{"formula": "Na3CrO4", "sg": "I-42m, No. 121", "xc": "r²SCAN", "lattice constant a [Å]": 5.043, "c lattice constant [Å]": 9.168, "mass density [g/cm^3]": 2.635, "mean nearest-neighbour (NN) spacing [Å]": 1.930}